O(2×2)/Ru(0001) (θ = 0.25 ML, hcp hollow), reaction Ti(NMe2)4 → Ti(NMe2)3* + NMe2* (dissociative adsorption), in-plane supercell area 1.01 nm² by rev-vdW-DF2//r2SCAN+rVV10 (remark: not checked against measurements) -> ΔE_rxn from the separated reactants to the product, at the most favourable site found -2.87 eV